LaScAl2O6 [Imm2], Ge substituting for Al, 1 in 8 / r2SCAN / length of lattice vector a: 5.315 Å / cell parameter along the b axis: 7.401 Å / unit-cell parameter c: 5.253 Å / average of the 6 shortest interatomic distances from the doping site: 1.895 Å / per-atom volume change ΔV/V_0: 0.638 %
GaMgN [#129], neutral Ga(Mg), periodic cell with 24 atoms / PBEsol / average outward displacement of the defect's nearest neighbors: -0.070 Å / largest displacement magnitude among host-lattice atoms: 0.149 Å
Si2CGe [#156], B(C) (site 2 of 2), with 25% boron / PBE / N(E) within ~0.4 eV of E_F: 0.145 states/eV per atom
MoTiZrHfSi8 [#3] / AM05 / N(E) within ~0.4 eV of E_F: 0.312 states/eV per atom / excess enthalpy over a mechanical mixture of P2 Zr2TiMoSi8 and P2 Hf2TiMoSi8: 0.736 meV per atom
B3 TiC / r2SCAN+rVV10 (remark: doubtful: it includes the strain energy of another functional's geometry) / formation enthalpy: -0.4 eV atom⁻¹; vs experiment: TiC (Fm-3m): formation enthalpy -184.1 kJ/mol (298.15 K, oxygen bomb calorimetry)
TiNiSi2 [Pmn21], (100) surface, 7.6 Å film / PBEsol / workfunction: 4.4 eV
ThCr2Si2-type Ru2BaAs2 [#139], neutral V(Ba), periodic cell with 25 atoms / PBE / N(E) within ~0.4 eV of E_F: 0.472 states/eV per atom
Cd2SSe [#123], neutral V(Se), 32 atoms per supercell, pure elements as reference / MACE-MPA-0 (machine-learned potential) / energy of formation: 1.5 eV
Al2Ga5As7 [#8], Ge(Ga) (site 2 of 5), 1 of 15 replaced / r2SCAN (remark: doubtful: it includes the strain energy of another functional's geometry) / substitution energy E_sub: 1.6 eV
NbS2 [#194], neutral S(i), periodic cell with 24 atoms / GFN1-xTB (tight binding) (remark: doubtful) / N(E) within ~0.4 eV of E_F: 0.632 states/eV per atom
WVCN [#160] / PBEsol / length of lattice vector a: 3.011 Å / unit-cell parameter c: 14.71 Å / density: 11.25 g/cm^3 / ⟨d_NN⟩: 2.057 Å / smallest interatomic separation: 1.968 Å
MgZnSnGeO6 [R3], Cd substituting for Zn, 1 in 4 / r2SCAN+rVV10 / substitution energy E_sub: 0.9 eV
Mg2GeSiO6 [#146], neutral Mg(Ge), periodic cell with 40 atoms / PBEsol / M_tot per cell: 2 Bohr magnetons / largest single-site spin moment (m_max): 0.155 Bohr magnetons
Bi3Te2Se [#156] / PBE+D3(BJ) / computed widest gap in the density of states around E_F: 0.223 eV / computed HOMO-LUMO energy gap ΔE_HL: 0.223 eV
W2Si3C5 [#160], In(Si) (site 2 of 3), 1 of 12 replaced / PBEsol / N(E) within ~0.4 eV of E_F: 0.302 states/eV per atom
Sn2CuO3 [P4/nmm], sheet, 2 layers / LDA / workfunction: 4.3 eV
MoWO6 [#6], neutral V(Mo), 32 atoms per supercell, pure elements as reference / PBE (remark: doubtful: it includes the strain energy of another functional's geometry) / energy of formation: 10.2 eV
TiTa2C3 [#71], (001) face, 9.4 Å slab / WC / N(E) within ~0.2 eV of E_F: 0.364 states/eV per atom
MoWN2 [#194], C(N), 1 of 16 replaced / PBEsol / substitution energy E_sub: 0.4 eV
AlGaN2 [#156], (11-20) face, 4.8 Å slab / r2SCAN+rVV10 / E_vac − E_VBM: 5.7 eV
Hg5S2Se2Te [#44] / PBE (remark: doubtful: it includes the strain energy of another functional's geometry) / formation enthalpy: -0.2 eV atom⁻¹
Zn2CdSeTe2 [#156], (11-20) face, 8.5 Å slab / PET-MAD-S 1.6 (machine-learned potential) / γ_surf: 0.3 J m⁻²
Li2GeO3 [#36], (100) face, 4.8 Å slab / PBEsol / E_vac − E_VBM: 6.1 eV
Zr4TaC5 [I4/mmm] / PBEsol / C33: 551.7 GPa / C44: 172.4 GPa / ν_VRH: 0.206 / longitudinal wave speed c_L in a polycrystal: 7.886 km/s / polycrystalline shear wave velocity: 4.800 km/s / θ_D^el: 683.5 K